Calculated properties

crystal & theory & remark & result \\
\hline
a single Au adatom at a B step (with a triangular microfacet) of Al(111) & transition-state theory on RPBE with r²SCAN+rVV10's prefactor & the same calculation in r2SCAN+rVV10 missed its lab check on barriers & step-edge diffusion hop rate per path along the lower side of the step at 25 °C 6700 s⁻¹; step-edge diffusion hop rate per path along the lower side of the step at 100 °C 330000 s⁻¹; step-edge diffusion hop rate per path along the lower side of the step at 250 °C 2.8e+07 s⁻¹; step-edge diffusion hop rate per path along the lower side of the step at 400 °C 3.3e+08 s⁻¹ \\
single Sn adatom at a close-packed step of Pt(100) & transition-state theory on PBEsol with r²SCAN+rVV10's prefactor & the same calculation in r2SCAN+rVV10 missed its lab check on barriers & step-edge diffusion hop rate per path along the lower side of the step at 25 °C 21000 s⁻¹; step-edge diffusion hop rate per path along the lower side of the step at 100 °C 900000 s⁻¹; step-edge diffusion hop rate per path along the lower side of the step at 250 °C 6.6e+07 s⁻¹; step-edge diffusion hop rate per path along the lower side of the step at 400 °C 7.2e+08 s⁻¹ \\
single Ag adatom at a close-packed step of V(110) & transition-state theory on r²SCAN+rVV10 with PBEsol's prefactor & this method missed its lab check on barriers; only a scale, as the barrier is under 3 kT & step-edge diffusion hop rate per path along the lower side of the step at 250 °C 9.3e+10 s⁻¹; step-edge diffusion hop rate per path along the lower side of the step at 400 °C 1.7e+11 s⁻¹ \\
isolated Ni atom adsorbed at the B-type ledge of Rh(111) (triangular microfacet geometry) & transition-state theory on RPBE with PBEsol's prefactor & the same calculation in r2SCAN+rVV10 missed its lab check on barriers & step-edge diffusion hop rate per path along the lower side of the step at 25 °C 34000 s⁻¹; step-edge diffusion hop rate per path along the lower side of the step at 100 °C 1.2e+06 s⁻¹; step-edge diffusion hop rate per path along the lower side of the step at 250 °C 7.5e+07 s⁻¹; step-edge diffusion hop rate per path along the lower side of the step at 400 °C 7.3e+08 s⁻¹ \\
isolated Zn atom adsorbed at the B-type ledge of Ag(111) (triangular microfacet geometry) & transition-state theory on r²SCAN+rVV10 & this method missed its lab check on barriers & step-edge diffusion hop rate per path along the lower side of the step at 25 °C 1.3e+08 s⁻¹; step-edge diffusion hop rate per path along the lower side of the step at 100 °C 8.9e+08 s⁻¹; step-edge diffusion hop rate per path along the lower side of the step at 250 °C 8e+09 s⁻¹; step-edge diffusion hop rate per path along the lower side of the step at 400 °C 2.7e+10 s⁻¹ \\
single Ag adatom at a type-A step edge (square microfacet) of Ru(0001) & transition-state theory on r²SCAN+rVV10 with PBEsol's prefactor & this method missed its lab check on barriers; the program warned about an electronic state; the slab's magnetism may be an artefact & step-edge diffusion hop rate per path along the lower side of the step at 25 °C 3.1e+07 s⁻¹; step-edge diffusion hop rate per path along the lower side of the step at 100 °C 3.1e+08 s⁻¹; step-edge diffusion hop rate per path along the lower side of the step at 250 °C 4.2e+09 s⁻¹; step-edge diffusion hop rate per path along the lower side of the step at 400 °C 1.8e+10 s⁻¹ \\
isolated Ni atom adsorbed at the B-type ledge of Os(0001) (triangular microfacet geometry) & transition-state theory on RPBE with r²SCAN+rVV10's prefactor & the same calculation in r2SCAN+rVV10 missed its lab check on barriers & step-edge diffusion hop rate per path along the lower side of the step at 25 °C 4100 s⁻¹; step-edge diffusion hop rate per path along the lower side of the step at 100 °C 180000 s⁻¹; step-edge diffusion hop rate per path along the lower side of the step at 250 °C 1.4e+07 s⁻¹; step-edge diffusion hop rate per path along the lower side of the step at 400 °C 1.5e+08 s⁻¹ \\